Computed values

Crystal; Space group; System; Method; Remark; Result
GaN; P63mc; wurtzite structure, in shear on (10-11) along [-12-10], other stresses relaxed; DFT-r2SCAN; -; minimum eigenvalue of the acoustic tensor at 28% shear strain 21.8 GPa
dried amorphous SiO₂ surface with strained, exposed Si and a free OH density of 1.4 nm⁻²; -; "surface O atom (bonded to 3 Si; 3.7 Å below the adsorbate-free surface's top heavy atom) beside reacted SiPh(OMe)3 (split into C8H11O2Si (on O) and CH3O (on Si)), coverage 0.69 per nm²"; r2SCAN+rVV10; "one small patch, and a learned potential made the glass; the surface is metastable, as it has a lower form; other products may be lower"; "shortest O–Si bond 1.71 Å; distance from O to its farthest bonded Si neighbor 2.01 Å"
dissociation of adsorbed RhCl into adsorbed Rh and Cl on Rh(211) with 23.4 preadsorbed Si atoms per nm²; -; 1.07 nm² cell; RPBE//rev-vdW-DF2; "the layer has a lower arrangement that the search missed; the surface itself rearranges; the layer rearranges into a lower form than its reference; only an estimate, as no saddle converged; a reactant or product has no intact minimum; the top lies below the separated reactants or products"; transition-state energy relative to that on the clean surface, both referenced to the gas phase -2.02 eV
amorphous In-Ga-Zn-O (In:Ga:Zn = 1:2:1); -; "In atom (bonded to 5 O; 3.78 Å from the defect) at an O vacancy holding one H (charge +1; as H on metal; the missing O was bonded to 1 In and 2 Ga; nearest metals Ga at 1.8 Å, In at 1.9 Å, Ga at 2.2 Å, Ga at 3.6 Å and Ga at 3.7 Å)"; LAK on r2SCAN geometries; "such values missed their lab check, which had only other elements; a learned potential made the glass; includes a lasting rearrangement of the glass"; indium-115 quadrupolar coupling C_Q 201 MHz
amorphous HfO₂ surface at a coverage of 6.7 OH per nm²; -; "Hf atom (in C6H18HfN3; bonded to 3 N, and to 2 O of the surface) of the adsorbed product of the step O-H* + Hf(NMe2)4 → O-Hf(NMe2)3* + HNMe2, coverage 0.84 per nm²"; PBEsol ΔSCF on r2SCAN+rVV10 geometries; "not checked against measurements; one small patch, and a learned potential made the glass; the product may have lower forms; less sure for a transition metal in a compound"; Hf 4f7/2 CLS (reference: Hf bonded to 4 N in gas-phase TDMAHf) -0.24 eV
Cu(111) with subsurface interstitial F; -; 2.0 F atoms/nm², most stable site 2.15 to 4.3 Å deep; r2SCAN+rVV10 on rescaled rev-vdW-DF2 geometries; the same calculation in rev-vdW-DF2 missed its lab check on pure metals; "reaction energy for HF(g) → F(absorbed) + ½ H₂(g) (negative if exothermic) 2.83 eV; energy relative to adsorbed F 3.33 eV"
a-InGaZnO₄ at a low density of 4.75 g/cm³; -; "O atom (of a hydroxyl; neighbours Zn at 2.12 Å (which has 3 O), In at 2.18 Å (5 O), In at 2.32 Å (5 O); H at 0.967 Å; 0.97 Å from the defect) at interstitial H (charge -1; as a hydroxyl; nearest metals In at 2.5 Å, Zn at 2.6 Å, In at 2.8 Å, Zn at 2.8 Å and Zn at 2.8 Å)"; DFT-r2SCAN; "such values missed their lab check; a learned potential made the glass; metals trap two of the electrons, and in HSE06 such forms are almost never as stable as charge +1; includes a lasting rearrangement of the glass"; "¹⁷O quadrupolar coupling constant C_Q -6.44 MHz; EFG asymmetry parameter η 0.18"
amorphous In-Ga-Zn-O (In:Ga:Zn = 1:1:2); -; mean spectrum of 8 random O atoms, defect-free, quenched sample 1, 1 eV broadening, energy scale calibrated to ZnO's measured peak; r2SCAN with half a core hole; "such values missed their lab check; a learned potential made the glass"; "X-ray absorption onset E_onset at the O K edge (0.25 Mb criterion) 531.91 eV; O K-edge absorption centroid position in the 528–548 eV window 538.90 eV; energy of the sole O K-edge XANES peak 537.6 eV"
the gas-phase dissociative ionization e⁻ + RhF(OH) → RhF⁺ + OH + 2 e⁻; -; -; B2GP-PLYP-D3(BJ)//ωB97X-D3(BJ); not checked against measurements; thermodynamic threshold energy at 0 K 12.56 eV
fully passivated Si(100)-2×1 with one NH₂ on each dimer atom along one side of the row and one H on each along the other; -; band of the antisymmetric C-H stretch of CH3 bonded to Si (6 modes per cell) at the reacting site after the step N-H* + SiMe3(NMe2) → N-SiMe3* + HNMe2, 1.2 nm² cell; r2SCAN+rVV10; the product may have lower forms; "mean length of the bonds involved in the stretch 1.094 Å; Cartesian force constant of the bonded pair projected onto the bond axis 30.0 eV/Å²"
bare (110) face of molybdenum; -; "reaction [C4H9S]* + TaCl5 → Cl* + [C4H9S]TaCl4 at a full inhibitor layer of butanethiol (bound by BuSH → C4H9S* + ½ H2; 5.9 per nm²), 1.54 nm² cell, gas at 10 Pa"; transition-state theory on r2SCAN+rVV10; "not checked against measurements; an inhibitor lifts off the surface, over an unknown barrier; from a constrained structure, not a true saddle; includes a rearrangement of the surface; the top may be a constrained point on the way into the layer; with estimated vibrations"; "kB T² d ln k/dT for the reaction from the adsorbed state at 400 °C 2.13 eV; log10 of the pre-exponential factor for the reaction from the adsorbed state in s⁻¹ at 400 °C 12.6; log10 of the rate constant from the adsorbed state in s⁻¹ at 400 °C -3.3; log10 of the reverse rate constant in s⁻¹ at 400 °C 10.7; log10 of the probability of reaction per gas-surface collision at 400 °C -15.2"
Hf on S's site in free-standing monolayer 2H-MoS2; -; -; rev-vdW-DF2; -; lowest-energy charge state for a mid-gap Fermi level 0.00 e
NTi; Fm3̄m, No. 225; Ti-site Ni at the energy barrier top for 1/2[11̄0] shear on (110); RPBE on r2SCAN geometries; "not checked against measurements; the reference site may not be converged; the guest's magnetic state differs between sites"; segregation energy at the site closest to the fault plane (negative = bound) -1.013 eV
W; Im3̄m, No. 229; in tension along [210], other stresses relaxed; RPBE; not checked against measurements; critical engineering strain εc at peak tensile stress 12.5 %
monoclinic (P21/c) ZrO2 with Nd on 18.8% of the cation sites and compensating vacancies on 4.69% of the O sites; -; stress-free, one quasi-random Zr26Nd6O61 cell; r2SCAN+rVV10; -; "Z*(Nd), mean 4.15 e; Z*(Zr), mean 5.18 e; Z*(O), mean -2.62 e"
gas-phase ion-pair formation e⁻ + TaF5(thf) → TaF5⁻ + THF⁺ + e⁻; -; thf: tetrahydrofuran; r2SCAN-D4//ωB97X-D3(BJ); not checked against measurements; thermodynamic threshold energy at 0 K 9.14 eV
C; Fd-3m; Nb on C's site, charge -1, 2 unpaired electrons, no free-carrier scattering, 1e20 defects/cm³; PBEsol (partly with r2SCAN force constants) + T-matrix and Boltzmann transport; "the same calculation in r2SCAN missed its lab check on dopants that give free carriers; leaves out scattering by the defect's spin or reorientation; from a small supercell, whose images affect the defect strongly"; "average mass-only phonon-defect scattering rate at 4 THz 3.3 ns⁻¹; average mass-only phonon-defect scattering rate at 6 THz 39 ns⁻¹; average mass-only phonon-defect scattering rate at 8 THz 580 ns⁻¹; average mass-only phonon-defect scattering rate at 12 THz 130 ns⁻¹; average mass-only phonon-defect scattering rate at 16 THz 64 ns⁻¹; average mass-only phonon-defect scattering rate at 24 THz 79 ns⁻¹"
2H-WS2 (P63/mmc) with Br on 6.25% of the S sites (2.3×10²¹ cm⁻³); -; bulk layered crystal, periodic array of neutral dopants, at the undoped r2SCAN+rVV10 lattice, no spin-orbit coupling; HSE06 on r2SCAN+rVV10 geometries; this method missed its lab check; "c-axis electron conductivity mass of the pristine host under equivalent rigid-band n-type doping 0.772 m_0; basal-plane (⊥ c) electron conductivity mass of the pristine host under equivalent rigid-band n-type doping 0.534 m_0"
H-covered AlN(0001); -; "reaction GaCl3(g) + H* → GaCl2* + HCl(g) (exchange with a surface group; the molecule's Cl atom bonds to the surface group's H atom, and the rest of the molecule stays on the surface) at a surface Al atom, H on three top atoms in four, 1.00 nm² cell"; r2SCAN+rVV10; "not checked against measurements; other bonds change too"; barrier for the back reaction of the adsorbed products 1.33 eV
tetragonal (P42/nmc) ZrO2 with Y on 3.12% of the cation sites, Sc on 3.12% of the cation sites and compensating vacancies on 1.56% of the O sites; -; stress-free, one quasi-random Zr30YScO63 cell; DFT (LDA); not checked against measurements; "short lattice constant of the pseudocubic cell 5.037 Å; intermediate pseudocubic lattice constant 5.038 Å; longest edge of the pseudocubic cell 5.097 Å"
gaseous SnMe2(OH); -; name: hydroxodimethyltin; binary-encounter-Bethe (BEB) theory on Hartree-Fock orbitals with an ωB97M-V threshold; not checked against measurements; "kiz (Maxwellian, Te = 2 eV) 5.3e-16 m³/s; kiz (Maxwellian, Te = 3 eV) 3.2e-15 m³/s; kiz (Maxwellian, Te = 5 eV) 1.8e-14 m³/s; kiz (Maxwellian, Te = 10 eV) 8.4e-14 m³/s"
gas-phase reaction SiH2Br2 → SiHBr + HBr; -; -; ωB97M(2)//PBE0-D3(BJ); -; reaction enthalpy at 298 K 269.1 kJ/mol
Ru(0001)-(2×2) with 0.25 ML of O in hcp sites; -; N atom (bonded to 3 C) of intact adsorbed NEt3, coverage 0.99 per nm²; r2SCAN ΔSCF on r2SCAN+rVV10 geometries; not checked against measurements; "core-level N 1s binding-energy shift (relative to N bonded to 3 C in gaseous NEt3, after adding the adsorbate-free surface's work function) -0.29 eV; initial-state part of the N 1s shift (relative to N bonded to 3 C in gaseous NEt3, after adding the adsorbate-free surface's work function) 2.10 eV; final-state (screening) part of the N 1s shift (relative to N bonded to 3 C in gaseous NEt3, after adding the adsorbate-free surface's work function) -2.39 eV"
amorphous Si3N4 with 4.3 NH2 and 4.3 NH per nm²; -; tricarbonyl(1,3-cyclohexadiene)ruthenium adsorbed, 1.16 nm² cell, gas at 10 Pa; transition-state theory on optB88-vdW//r2SCAN+rVV10; "not checked against measurements; one patch of a glass that a learned potential made; the slab has a lower form"; log10 of the equilibrium site occupancy (fraction of sites) by the intact molecule at 250 °C, neglecting reactions -5.8